DFT results

formula; space group; case; measured; theory; remark; result
ordered In0.5Ga0.5S; -; 2D slab; -; PBEsol+D3; -; harmonic average of the effective mass of holes over crystal directions 4.103 m₀
(0 0 1) Fe surface; Fm-3m; slab thickness = 15.3 Å; -; PBE; doubtful; density of states within about 0.2 eV of the Fermi energy 1.859 states/eV per atom
ThPt2Si2; Immm; Fe substituting for Pt, under -1.2% of biaxial strain in the (100) plane, 10% Fe; -; PBEsol; -; "density of states within about 0.4 eV of the Fermi energy 0.547 states/eV per atom; spin polarisation near the Fermi level -2.77 %; total spin magnetic moment of the cell 1.777 Bohr magnetons; largest local spin magnetic moment μ_spin 1.522 Bohr magnetons"
(0 0 1) C3Ta2Zr surface; Immm; slab thickness = 19.3 Å; -; PBE; -; density of states within about 0.2 eV of the Fermi energy 0.308 states/eV per atom
(0 1 0) GeO4Zr surface; Cmmm; slab thickness = 6.8 Å; -; PBE; -; "average nearest-neighbour interatomic distance 1.926 angstrom; film thickness (nucleus to nucleus) 6.164 angstrom; minimum distance between any two atoms 1.848 angstrom"
BTaO4; I41/amd; (100) surface, 9.3 Å film; -; PBEsol; -; conduction band minimum below the vacuum level 4.29 eV
(1 1 0) ordered Zr0.5Ti0.5Si2 surface; F222; slab thickness = 6.4 Å; -; PBEsol; -; E_surf 2.25 J/m2
AlGaInP3; P3m1; neutral vacancy on the phosphorus sublattice (next to 3 Al and 1 Ga), supercell of 24 atoms; -; PBE; doubtful: the moment doesn't fit the electron count, so bands are partly filled on this k-mesh; "total spin magnetic moment of the cell 0.778 Bohr magnetons; largest local spin magnetic moment μ_spin 0.045 Bohr magnetons"
ordered Ta0.5Nb0.5VO5; Pm; -; -; HSEsol; doubtful: it includes the strain energy of another functional's geometry; energy relative to the composition-weighted average of Ta3NbO10 and NbV3O10 in their Pm forms 17.20 meV/atom
HfZr3O8; P-42m; -; -; GW (G0W0@PBE); -; computed VBM–CBM gap 5.67 eV
AgHf2LaO6; Pmn21; neutral interstitial oxygen, supercell of 40 atoms; -; PBE; -; maximum host-atom displacement Δr_max 0.780 angstrom
ordered W0.5Mo0.5Te2; Pm; 2D slab, layer count 1; -; vdW-DF-cx; -; density of states within about 0.2 eV of the Fermi energy 0.192 states/eV per atom
Cl3FeK; Pnma; -; ordered moment = 4.1 μB (for Fe, 4.2 K, neutron diffraction); PBEsol; -; largest local spin magnetic moment μ_spin 3.409 Bohr magnetons
GeSe8Sn2Ti; P-4; indium replacing tin, 1 out of 4; -; PBE; -; "total spin magnetic moment of the cell 0.954 Bohr magnetons; largest local spin magnetic moment μ_spin 0.083 Bohr magnetons"
half-Heusler AuPbY; -; neutral gold-on-yttrium antisite defect, supercell of 24 atoms; -; r2SCAN; -; density of states within about 0.4 eV of the Fermi energy 0.270 states/eV per atom
ordered BiSbSe0.5Te2.5; Pm; 2D slab, layer count 1; -; PBE+D3(BJ); doubtful; conduction band minimum below the vacuum level 4.45 eV